Si2GeO6 in C222, No. 21, under biaxial strain of +1% in the (010) plane by DFT-LDA => theoretical band gap 4.39 eV
VAg3 in Pm-3m, +0.5% uniaxial strain along [111] by GGA-PBEsol => theoretical band gap 0.00 eV
rhombohedral KNbO3 in R3m, -2.4% uniaxial strain along [11-20], other dimensions held by HSE06@PBE => theoretical band gap 4.02 eV
ScLaSi2O7 in C2, No. 5, under biaxial strain of +2.4% in the (010) plane by r²SCAN => theoretical band gap 5.01 eV
ordered Hf0.5Zr0.5O2 in Pban, No. 50, under biaxial strain of -1% in the (100) plane by GGA-PBE => theoretical band gap 4.29 eV
ordered ReSe1.5Te0.5 in P3m1, No. 156 by DFT-LDA => theoretical band gap 0.00 eV
CrMoW3N5 in P3m1, No. 156, uniaxial [0001] strain of +1% by GGA-PBEsol => theoretical band gap 0.00 eV
PtW in Pmma, No. 51 by r²SCAN => theoretical band gap 0.00 eV
Sb3As in R-3m, No. 166, +3% biaxial strain in (0001), no Poisson relaxation by GGA-PBEsol => theoretical band gap 0.00 eV
HfO2 (hafnium oxide) in Pbca, No. 61 by HSEsol => theoretical band gap 5.83 eV [expt.: HfO2 (phase not stated): band gap 5.9 eV]
SnHfO4 in Cmmm, No. 65 by GW (G0W0 from PBE) => theoretical band gap 4.03 eV
AlSc2N3 in Immm, No. 71, +1% biaxial strain in (001), no Poisson relaxation by HSE => theoretical band gap 1.63 eV
Zn6P3BrCl2 in P31m by HSE03 => theoretical band gap 0.37 eV
TaLaN2F2 in Cmc21, No. 36, [001]–[010] shear strain: +2.25% by HSE06@PBE => theoretical band gap 3.82 eV
Sr2PbZrO6 in Fm-3m, at 5 GPa by WC => theoretical band gap 2.98 eV
4H-silicon carbide in P63mc, No. 186, input structure: variant 2 in space group P63mc by GGA-PBEsol => theoretical band gap 2.11 eV [expt.: band gap 3.28 eV (4H, p-type)]